Formula	Case	Method	Remark	Result
Mn diffusion in bulk bcc Mo	-	RPBE	the same calculation in r2SCAN missed its lab check	activation enthalpy of diffusion, including any defect formation enthalpy 3.83 eV
N diffusion along the Σ5 (210)[001] symmetric tilt grain boundary in bcc W	-	PBEsol	the same calculation in r2SCAN missed its lab check	activation energy for diffusion along [001] (including any defect formation energy) 0.95 eV; activation energy for diffusion along [12̄0] (including any defect formation energy) 1.92 eV; activation energy in the easiest direction minus the bulk value 0.19 eV; activation enthalpy of s·δ·Dgb relative to volume diffusion, lowest-energy direction -2.65 eV
Ag migration along the hcp Ru (112̄1)[11̄00] symmetric tilt GB	-	r2SCAN	this method missed its lab check	activation energy for diffusion along [11̄00] (including any defect formation energy) 3.22 eV; activation energy for diffusion along [112̄6̄] (including any defect formation energy) 3.23 eV; activation energy in the easiest direction minus the bulk value -1.58 eV; activation enthalpy of s·δ·Dgb relative to volume diffusion, lowest-energy direction -2.06 eV
Ag hopping along the Ir/TiN coincidence interface (Ir(111) ∥ TiN(111), Ti-terminated)	matched at 16:13 surface cells, rotated by 13.9°, TiN strained by 0.8% and 0.8%	RPBE	the same calculation in r2SCAN missed its lab check; an idealized interface; metastable, as the host can rebuild around the defect	activation energy for diffusion along [1̄01] (including any defect formation energy) 3.42 eV; activation energy for diffusion along [12̄1] (including any defect formation energy) 3.42 eV; activation energy in the easiest direction minus the bulk value -0.36 eV; activation enthalpy of s·δ·Dgb relative to volume diffusion, lowest-energy direction -0.74 eV